{"formula": "NaCrSi2O6 pyroxene", "case": "at 300 kelvin", "xc": "r2SCAN+U", "frequency below which phonons contribute 50% of κL [1/cm]": 83, "frequency below which phonons contribute 90% of κL [1/cm]": 292}
{"formula": "Cl1 Mn1 O6 Se2 Sm1", "sg": "P-1", "case": "at 300 kelvin", "xc": "r2SCAN+U", "frequency below which phonons contribute 50% of κL [1/cm]": 38, "frequency below which phonons contribute 90% of κL [1/cm]": 128}